Computed values

YCu4Al2 (space group I4/mmm), (101) surface plane, 4.0 Å slab by r2SCAN+SOC → density of states within about 0.2 eV of the Fermi level 0.490 states/eV per atom
K3H2F (space group I4/mmm), neutral K vacancy defect (next to 4 F and 2 H), supercell size: 30 atoms by r2SCAN meta-GGA → mean outward shift of the defect site's first shell of neighbours 0.261 Å, largest shift of a host atom 0.287 Å
SrCaPd2P2 (space group Pmm2) by vdW-DF2 → density of states within about 0.4 eV of the Fermi level 0.512 states/eV per atom
LiBiZr2O6 (space group R3) by r2SCAN meta-GGA → theoretical widest gap near the Fermi level 3.631 eV, theoretical gap between filled and empty levels 3.631 eV
Sc8Ta (space group I4/mmm), neutral H interstitial, supercell size: 27 atoms by r2SCAN meta-GGA → largest shift of a host atom 0.014 Å
MgCdZn2O4 (space group I-4), P substituting for O, 1 in 16 by r2SCAN+D3(BJ)-ATM (remark: doubtful: it includes the strain energy of another functional's geometry) → substitution energy 5.17 eV
ZrCoPt2, (100) film, about 8 Å thick ({110} on the underlying tetragonal axes), with Ni for the outermost Co by PBEsol+DMFT → largest lasting moment of a d shell in the paramagnet 0.531 μB, largest instantaneous moment of a d shell 1.529 μB, mass enhancement of the quasiparticles 1.503
ZnPbF6 (space group R-3), (10-10) surface plane, 7.6 Å slab by r2SCAN+rVV10 → theoretical band gap 1.16 eV
Ca4Pd2N (space group I4/mmm), (100) surface plane, 7.0 Å slab by DFT (PBEsol) → mean distance to the nearest neighbour 2.529 Å, distance between the film's outermost nuclei 5.052 Å, shortest distance between two atoms 2.336 Å
ZrRuSb (space group F-43m), Si substituting for Sb, 1 in 8 by SG4 → substitution energy 0.82 eV
La3GaO (space group P4/mmm) by DFT (PBEsol) → volume 23.2 Å³/atom
MgZr3 (space group Pmmn), neutral Mg vacancy, 32-atom cell, Mg-rich by SCAN (remark: doubtful: it includes the strain energy of another functional's geometry) → formation energy 2.66 eV
Cs2MnCl6 (space group Fm-3m) by vdW-DF2 → largest spin moment on one atom 2.780 μB
AgAu4In (space group C2) by r2SCAN meta-GGA → density 15.44 g/cm³, mean distance to the nearest neighbour 2.893 Å, lattice constant a 8.730 Å, lattice constant b 5.160 Å, lattice constant c 5.755 Å, β of the conventional cell 123.0 °
CaZnSi (space group P63/mmc), Ni substituting for Zn, 1 in 8 by r2SCAN meta-GGA → density of states within about 0.4 eV of the Fermi level 0.299 states/eV per atom
Ga5P2As2Sb (space group C2), Ge dopant on an As site, substitution level 1/6 by WC → theoretical widest gap near the Fermi level 0.798 eV, theoretical gap between filled and empty levels 0.000 eV
CaTl3 (space group Pm-3m), (111) surface plane, 5.5 Å slab by HSE06 hybrid DFT (remark: doubtful) → density of states within about 0.2 eV of the Fermi level 0.411 states/eV per atom
LaYRuCu (space group F-43m) by vdW-DF3-opt1 (remark: doubtful: it includes the strain energy of another functional's geometry) → formation energy -0.22 eV/atom
Zr12S6Se17Cl, sheet by DFT (PBEsol) → theoretical widest gap near the Fermi level 0.435 eV, theoretical gap between filled and empty levels 0.000 eV
Mg2In3 (space group R-3m), (0001) surface plane, 12.2 Å slab by DFT-LDA → work function 4.37 eV
tetragonal BiOBr (space group P4/nmm) by r2SCAN+D3(BJ) → lattice constant a 3.923 Å, lattice constant c 8.166 Å [experiment: a = 3.926, c = 8.103 Å (PbFCl type, 298 K)]
RbCrCl3 (space group C2/c), Fe substituting for Cr (site 2 of 2), 1 in 8 by HSE06 hybrid DFT (remark: not the ground state) → theoretical widest gap near the Fermi level 3.324 eV, theoretical gap between filled and empty levels 3.324 eV, net spin moment of the cell 32 μB, largest spin moment on one atom 3.674 μB
Sr2GeO4 (space group Fddd), (010) surface plane, 5.2 Å slab by HISS (remark: doubtful: it includes the strain energy of another functional's geometry) → surface energy 0.62 J/m2
Ge2Si5C (space group Amm2), neutral O interstitial, 32-atom cell by GFN1-xTB (tight binding) → density of states within about 0.4 eV of the Fermi level 0.127 states/eV per atom
SnGe3 (space group I-42d), (110) surface, 6.3 Å film, hydrogen-capped by HSE06 hybrid DFT → electron affinity 3.21 eV
L12 PtCu3 by DFT (PBEsol) → density of states within about 0.4 eV of the Fermi level 0.523 states/eV per atom
W4Mo3 (space group R3m), neutral W vacancy defect (next to 1 Mo and 7 W), 28-atom supercell, Mo-rich conditions by r2SCAN-L (remark: doubtful: it includes the strain energy of another functional's geometry) → formation energy 3.26 eV
MgCrGaS4 (space group Imma), Br dopant on a S site (next to 1 Cr, 2 Ga and 1 Mg), substitution level 1/16 by r2SCAN meta-GGA (remark: doubtful: the moment doesn't fit the electron count, so bands are partly filled on this k-mesh) → net spin moment of the cell 12.78 μB, largest spin moment on one atom 3.205 μB
CsCu3S2 (space group P-3m1), neutral Cu on the S site, supercell size: 36 atoms by LC-ωPBE → theoretical widest gap near the Fermi level 5.512 eV, theoretical gap between filled and empty levels 5.512 eV, net spin moment of the cell 1 μB, largest spin moment on one atom 0.164 μB
In6Ga2PtO8 (space group Fm-3m), Pb dopant on an In site, substitution level 1/12 by DFT-LDA → theoretical widest gap near the Fermi level 0.233 eV, theoretical gap between filled and empty levels 0.000 eV
Hf6O (space group R-3), neutral H interstitial, 28-atom supercell, O-rich conditions by DFT (PBEsol) → formation energy -0.39 eV
InGa3Al2As6 (space group C2) by PET-OMat-S (machine-learned potential) → volume 24.6 Å³/atom